Simulation summary

| compound | functional | remark | result | expt. |
|---|---|---|---|---|
| CdSe (110) [F-43m] grown on NbRuSb (110) [F-43m] | r2SCAN+rVV10 | - | work per unit area to separate the interface into two free surfaces 1.66 J/m2; shortest film–substrate distance 2.56 Å; interface dipole potential step ΔV 0.11 eV | - |
| Sn (100) [I41/amd] grown on RuO2 (100) [P42/mnm] | r2SCAN+rVV10 | - | work per unit area to separate the interface into two free surfaces 1.29 J/m2; shortest film–substrate distance 2.09 Å; Φ(film) − Φ(substrate) -1.68 eV | - |
| Pnma MoO3(100) on F-43m AlP(110) | r2SCAN+rVV10 | - | work per unit area to separate the interface into two free surfaces 1.00 J/m2; shortest film–substrate distance 1.67 Å; interface dipole potential step ΔV 1.21 eV | - |
| La2Si2O7 (001) [P21/c] grown on SrSb2O6 (11-20) [P-31m] | r2SCAN+rVV10 | - | work per unit area to separate the interface into two free surfaces 1.62 J/m2; shortest film–substrate distance 1.99 Å; interface dipole potential step ΔV -0.68 eV | - |
| Mo (110) on an Y2Si2O7 (111) (thortveitite type) substrate | r2SCAN+rVV10 | this method failed a lab check: a work of adhesion's change between two substrates | reversible work per unit area to separate the interface into two free surfaces 1.47 J/m2; adhesion work (no more than twice the surface energy of the metal) 1.47 J/m2; wetting angle θ 124 ° | - |
| CrSb (10-10) [P63/mmc] grown on BeO (10-10) [P63mc] | r2SCAN+rVV10 | this method failed a lab check: work of separation | work per unit area to separate the interface into two free surfaces 0.40 J/m2 | - |
| Ag2SiS3 (001) [P21/c] grown on InSb (100) [F-43m] | r2SCAN+rVV10 | - | work per unit area to separate the interface into two free surfaces 0.90 J/m2; shortest film–substrate distance 2.65 Å; interface dipole potential step ΔV 0.07 eV | - |
| La2Si2O7 (011) [P21/c] grown on AlAs (110) [F-43m] | r2SCAN+rVV10 | - | work per unit area to separate the interface into two free surfaces 0.85 J/m2; shortest film–substrate distance 1.80 Å; interface dipole potential step ΔV -1.12 eV | - |
| K2SiF6 (110) [Fm-3m] grown on GdGaO3 (001) [Pnma] | r2SCAN+rVV10 | - | work per unit area to separate the interface into two free surfaces 0.63 J/m2; shortest film–substrate distance 2.29 Å; interface dipole potential step ΔV -0.49 eV | - |
| TaB (010) [Cmcm] grown on SiC (110) [F-43m] | r2SCAN+rVV10 | this method failed a lab check: work of separation | work per unit area to separate the interface into two free surfaces 5.15 J/m2 | - |
| CaHCl (001) [P4/nmm] grown on InSbS3 (001) [Pnma] | r2SCAN+rVV10 | - | work per unit area to separate the interface into two free surfaces 0.21 J/m2; shortest film–substrate distance 3.37 Å; interface dipole potential step ΔV -0.12 eV | - |
| P4/mmm PdHg(101) on Pbcn MgNb2O6(110) | r2SCAN+rVV10 | this method failed a lab check: work of separation | work per unit area to separate the interface into two free surfaces 0.65 J/m2 | - |
| P-31m BaSb2O6(11-20) on Cmce LaOS(201) | r2SCAN+rVV10 | - | work per unit area to separate the interface into two free surfaces 1.56 J/m2; shortest film–substrate distance 1.96 Å; interface dipole potential step ΔV 0.48 eV | - |
| ZrTe (10-11) [P-6m2] grown on LaOF (101) [P4/nmm] | r2SCAN+rVV10 | this method failed a lab check: work of separation | work per unit area to separate the interface into two free surfaces 1.20 J/m2 | - |
| RbSmSe2 (10-11) [R-3m] grown on BaO (100) [Fm-3m] | r2SCAN+rVV10 | - | work per unit area to separate the interface into two free surfaces 0.28 J/m2; shortest film–substrate distance 2.73 Å; interface dipole potential step ΔV -0.34 eV | - |
| R-3m RbLuS2(0001) on Cmc21 Cs2Se3(110) | r2SCAN+rVV10 | - | work per unit area to separate the interface into two free surfaces 0.38 J/m2; shortest film–substrate distance 3.27 Å; interface dipole potential step ΔV -1.75 eV | - |
| InAs (110) [F-43m] grown on K2Se (110) [Fm-3m] | r2SCAN+rVV10 | - | work per unit area to separate the interface into two free surfaces 0.56 J/m2; shortest film–substrate distance 2.68 Å; interface dipole potential step ΔV 1.95 eV | - |
| NbN (10-10) [P-6m2] grown on ZrSi2 (010) [Cmcm] | r2SCAN+rVV10 | - | work per unit area to separate the interface into two free surfaces 2.89 J/m2; shortest film–substrate distance 2.14 Å | - |
| Cmcm VB(010) on Ia-3 Dy2O3(110) | r2SCAN+rVV10 | this method failed a lab check: work of separation | work per unit area to separate the interface into two free surfaces 1.95 J/m2 | - |
| Tm (0001) [P63/mmc] grown on W (111) [Pm-3n] | r2SCAN+rVV10 | - | work per unit area to separate the interface into two free surfaces 4.31 J/m2; shortest film–substrate distance 2.92 Å; Φ(film) − Φ(substrate) -1.09 eV | - |
| TiAl3 (001) [I4/mmm] grown on WSe2 (0001) [P63/mmc] | r2SCAN+rVV10 | this method failed a lab check: work of separation | work per unit area to separate the interface into two free surfaces 0.81 J/m2 | - |
| Pb (001) on a V2C (110) (ζ-Fe2N type) substrate | r2SCAN+rVV10 | - | reversible work per unit area to separate the interface into two free surfaces 2.13 J/m2; adhesion work (no more than twice the surface energy of the metal) 0.93 J/m2; wetting angle θ 0 °; metal–substrate distance 1.76 Å | - |
| P-4m2 AlInAs2(100) [zincblende (110)] on P21/m ZrS3(001) | r2SCAN+rVV10 | - | work per unit area to separate the interface into two free surfaces 0.24 J/m2; shortest film–substrate distance 3.38 Å; interface dipole potential step ΔV 0.09 eV | - |
| Au (100) [Fm-3m] grown on YNiBi (100) [F-43m] | r2SCAN+rVV10 | this method failed a lab check: work of separation | work per unit area to separate the interface into two free surfaces 2.36 J/m2 | - |
| Sc2O3 (100) [Ia-3] grown on Sc4C3 (100) [I-43d] | r2SCAN+rVV10 | - | work per unit area to separate the interface into two free surfaces 2.84 J/m2; shortest film–substrate distance 1.99 Å; interface dipole potential step ΔV 0.61 eV | - |
| YAg (100) [Pm-3m] grown on Hf2N2S (01-11) [P-3m1] | r2SCAN+rVV10 | this method failed a lab check: work of separation | work per unit area to separate the interface into two free surfaces 2.15 J/m2 | - |
| Pb (111) on an Al2O3 (0001) (corundum structure) substrate | r2SCAN+rVV10 | this method failed a lab check: a work of adhesion's change between two substrates | reversible work per unit area to separate the interface into two free surfaces 0.61 J/m2; adhesion work (no more than twice the surface energy of the metal) 0.61 J/m2; wetting angle θ 71 ° | Pb on Al2O3 (α): work of adhesion = 0.19 J/m² ((0001) face, liquid metal, in Ar + H2, sessile drop contact angle) |
| RbErO2 (0001) [R-3m] grown on ZnGa2O4 (111) [Fd-3m] | r2SCAN+rVV10 | - | work per unit area to separate the interface into two free surfaces 0.97 J/m2; shortest film–substrate distance 2.65 Å; interface dipole potential step ΔV -2.82 eV | - |
| R-3m CdCN2(01-12) on I4/mmm Sr3Ti2O7(001) | r2SCAN+rVV10 | - | work per unit area to separate the interface into two free surfaces 0.70 J/m2; shortest film–substrate distance 2.29 Å; interface dipole potential step ΔV 1.32 eV | - |
| Ta2C (01-11) [P-3m1] grown on TaSb2 (20-1) [C2/m] | r2SCAN+rVV10 | - | work per unit area to separate the interface into two free surfaces 2.41 J/m2; shortest film–substrate distance 2.66 Å; Φ(film) − Φ(substrate) -0.31 eV | - |
| PdCoO2 (01-12) [R-3m] grown on AgAlS2 (101) [I-42d] | r2SCAN+rVV10 | this method failed a lab check: work of separation | work per unit area to separate the interface into two free surfaces 1.56 J/m2 | - |
| V3Si (100) [Pm-3n] grown on Mo3Al2C (100) [P4132] | r2SCAN+rVV10 | - | work per unit area to separate the interface into two free surfaces 5.25 J/m2; shortest film–substrate distance 2.00 Å; Φ(film) − Φ(substrate) -0.39 eV | - |